Calculations on a pair made of a substitutional P impurity at the C site and a substitutional F impurity at the C site in 4H-CSi (space group P6_3mc) (4H polytype, +2 charge state, C site with 4 Si neighbors at 1.89 Å) with DFT (r2SCAN) (remark: such values missed their lab check; the frozen core may make Si's shifts 10 to 20% too large) yield an initial-state Si 2p core-level shift ΔE_B with respect to the perfect crystal for the atom at 3.7 Å from the defect centre of 0.75 eV and an initial-state Si 2p core-level shift ΔE_B with respect to the perfect crystal for the atom at 4.2 Å from the defect centre of 0.72 eV.
Calculations on a pair made of an O self-interstitial and a substitutional Sn impurity at the Si site in quartz (O2Si) (space group P3_221) (in the q = 0 charge state) with DFT (r2SCAN) (remark: such values missed their lab check) yield an initial-state Si 2p core-level shift ΔE_B with respect to the perfect crystal for the atom at 3.7 Å from the defect centre of -0.12 eV, an initial-state O 1s core-level shift ΔE_B with respect to the perfect crystal for the atom at 3.7 Å from the defect centre of -0.04 eV, an initial-state Si 2p core-level shift ΔE_B with respect to the perfect crystal for the atom at 4.0 Å from the defect centre of 0.03 eV, an initial-state O 1s core-level shift ΔE_B with respect to the perfect crystal for the atom at 4.1 Å from the defect centre of 0.14 eV and an initial-state O 1s core-level shift ΔE_B with respect to the perfect crystal for the atom at 4.4 Å from the defect centre of -0.16 eV.